r2SCAN predicts that monoclinic Sr3Ir2Sn4 [C2/m] has a reflectance (450 nm) of 42 %, a reflectance (550 nm) of 43 %, a reflectance (633 nm) of 46 % and a reflectance (650 nm) of 46 %.
r²SCAN+rVV10 predicts that tetragonal Sr2Y4Sb3N2 [I4/mmm] has a reflectance (450 nm) of 33 %, a reflectance (550 nm) of 29 %, a reflectance (633 nm) of 30 % and a reflectance (650 nm) of 31 %.
r2SCAN predicts that orthorhombic Zr5Al2Te2 [Cmce] has a reflectance (450 nm) of 42 %, a reflectance (550 nm) of 46 %, a reflectance (633 nm) of 49 % and a reflectance (650 nm) of 49 %.
r2SCAN predicts that trigonal RhPd [P3m1] has a reflectance (450 nm) of 74 %, a reflectance (550 nm) of 75 %, a reflectance (633 nm) of 78 % and a reflectance (650 nm) of 78 %.
r2SCAN gives tetragonal Mg2Pd2Pt4P [I4/mmm] a reflectance (450 nm) of 52 %, a reflectance (550 nm) of 55 %, a reflectance (633 nm) of 59 % and a reflectance (650 nm) of 58 %.
r2SCAN gives orthorhombic Mg5In2Ga2 [Cmce] a reflectance (450 nm) of 78 %, a reflectance (550 nm) of 79 %, a reflectance (633 nm) of 79 % and a reflectance (650 nm) of 79 %.
r2SCAN predicts that Sc6Ge5 [Ibam] has a reflectance (450 nm) of 48 %, a reflectance (550 nm) of 49 %, a reflectance (633 nm) of 52 % and a reflectance (650 nm) of 51 %.
r2SCAN predicts that tetragonal TiRh4Zn3 [P4/mmm] has a reflectance (450 nm) of 57 %, a reflectance (550 nm) of 54 %, a reflectance (633 nm) of 53 % and a reflectance (650 nm) of 53 %.
r2SCAN gives orthorhombic LaNi4Cu [Cmmm] a reflectance (450 nm) of 57 %, a reflectance (550 nm) of 61 %, a reflectance (633 nm) of 62 % and a reflectance (650 nm) of 62 %.
r²SCAN+rVV10 predicts that tetragonal Ba2Rh2SnSi [P4mm] has a reflectance (450 nm) of 38 %, a reflectance (550 nm) of 36 %, a reflectance (633 nm) of 45 % and a reflectance (650 nm) of 45 %.
r2SCAN gives CaRu2B2 [C2/c] a reflectance (450 nm) of 45 %, a reflectance (550 nm) of 45 %, a reflectance (633 nm) of 45 % and a reflectance (650 nm) of 45 %.
r2SCAN predicts that Ti4InBiN2 [P-6m2] has a reflectance (450 nm) of 51 %, a reflectance (550 nm) of 51 %, a reflectance (633 nm) of 57 % and a reflectance (650 nm) of 58 %.
r2SCAN predicts that trigonal ZrAu3Zn2 [P-3m1] has a reflectance (450 nm) of 53 %, a reflectance (550 nm) of 58 %, a reflectance (633 nm) of 58 % and a reflectance (650 nm) of 59 %.
r2SCAN gives tetragonal BaIn2Al2 [I4/mmm] a reflectance (450 nm) of 66 %, a reflectance (550 nm) of 61 %, a reflectance (633 nm) of 59 % and a reflectance (650 nm) of 59 %.
r2SCAN gives orthorhombic Sc2MgIn3 [Cmmm] a reflectance (450 nm) of 56 %, a reflectance (550 nm) of 58 %, a reflectance (633 nm) of 54 % and a reflectance (650 nm) of 54 %.
r2SCAN predicts that hexagonal Ca2Ni3Zn [P6_3/mmc] has a reflectance (450 nm) of 54 %, a reflectance (550 nm) of 53 %, a reflectance (633 nm) of 61 % and a reflectance (650 nm) of 61 %.